Computed values

the gas-phase dissociation NFCl⁺ → NF + Cl⁺
functional: ωB97M-V//ωB97X-D3(BJ)
remark: not checked against measurements
dissociation energy at 0 K: 4.39 eV

gas-phase reaction La(OH)⁻ → La + OH⁻
functional: ωB97M-V//ωB97X-D3(BJ)
remark: not checked against measurements; an atom's spin-orbit lowering may be too small
dissociation energy at 0 K: 4.03 eV

gas-phase elimination of atomic chlorine from SiCl2(OSiH3)⁺ yielding SiCl(OSiH3)⁺
functional: ωB97M-V//ωB97X-D3(BJ)
remark: not checked against measurements
dissociation energy at 0 K: 4.59 eV

gas-phase dissociation AsH2(OtBu)⁻ → AsH2 + OtBu⁻
functional: ωB97M-V//ωB97X-D3(BJ)
remark: not checked against measurements; the ion is at best metastable
dissociation energy at 0 K: 0.72 eV